DFT results

* non-crystalline In–Ga–Zn oxide with [In]:[Ga]:[Zn] = 2:1:3, H atom (neighbours Zn at 1.65 Å (which has 3 O), Zn at 1.67 Å (3 O); nearest O at 2.69 and 2.85 Å) at an O vacancy holding two H (charge +2; as one H on metal and a hydroxyl; the missing O was bonded to 1 Ga and 3 Zn; nearest metals Zn at 1.9 Å, Zn at 2.0 Å, Zn at 2.3 Å, Ga at 3.1 Å and Zn at 3.4 Å): HSE06 on r²SCAN geometries (remark: such values missed their lab check, which had only other elements; a learned potential made the glass) C_Q(²H) 0.059 MHz, asymmetry parameter η of the electric field gradient tensor 0.63